Simulation summary

With PBE, we obtain for Te substituting for I in rock-salt RbI in Fm-3m (1 in 16) a substitution energy of 2.66 eV.
With PBEsol, we obtain for P substituting for C in Nb2C in Pnma (1 in 8) a substitution energy of 0.92 eV.